Simulation summary

Task: estimate the r2SCAN result for SnNi9Cr2 in P4/mmm, No. 123.
Answer: electric field gradient V_zz at Cr 0.01 ×10²¹ V/m², electric field gradient V_zz at Sn 1.21 ×10²¹ V/m² and asymmetry parameter η of the Sn EFG tensor 0.00